Computed values

crystal; space group; system; method; remark; formation enthalpy [eV/atom]
Lu2Sn2O7; Fd-3m; -; WC; doubtful: it includes the strain energy of another functional's geometry; -2.69
Ag4Al; I4/m; -; BLYP; doubtful: it includes the strain energy of another functional's geometry; 0.02
Ta4MoWCo10; Fmmm; -; r2SCAN; -; 0.02
Hf3S2Se2Te2; C2; nanosheet, 1 layer thick; r2SCAN+D3(BJ); -; -1.39
Ba2Ag5BiS6; C2/m; -; HSE06; doubtful: it includes the strain energy of another functional's geometry; -0.83
Lu3In3Te5Se; Cm; -; PET-OMAD-S (machine-learned potential); -; -0.81
Hf3Zr2C5; I4/mmm; -; PBEsol; -; -0.97
Co5Pd3; I4/mmm; -; PBEsol; -; 0.10
MnFePt6Ni; Fmm2; -; HSE06; doubtful: it includes the strain energy of another functional's geometry; -0.46
Li6SnSi2F18; P3; -; SevenNet-l3i5+D3(BJ) (machine-learned potential); -; -3.07
Nb5Co6Pt; Immm; -; r2SCAN; doubtful: a missing or small moment may come from starting with too little spin, or none; -0.01
BaPb2Zr3O9; C2; -; PBEsol; -; -2.83
PdSe2; Pa-3; -; vdW-DF-cx; doubtful: it includes the strain energy of another functional's geometry; -0.27
Ag5Cu2; R-3m; -; BEEF-vdW; doubtful: it includes the strain energy of another functional's geometry; 0.09
Pd4Au7; P-1; -; r2SCAN; -; -0.11
Ba2SnO4; Ama2; -; PBEsol; -; -2.33
TaNb5Mo6; Immm; -; MACE-MPA-0 (machine-learned potential); -; -0.13
Pt6NiZn2; Fmmm; -; r2SCAN; -; -0.31
Hf3Mn2Ir; P4/mmm; -; r2SCAN; -; -0.38
TiHfZr7; P-6m2; -; r2SCAN; -; 0.01
Au2AsPO8; P-4; -; vdW-DF; -; -0.98
PbGe4O9; P-6c2; -; r2SCAN; -; -1.74
SrMg6Al2; P4/mmm; -; WC; -; -0.07
Cs2LiAgBrCl3; Pmm2; -; HSE06; -; -1.65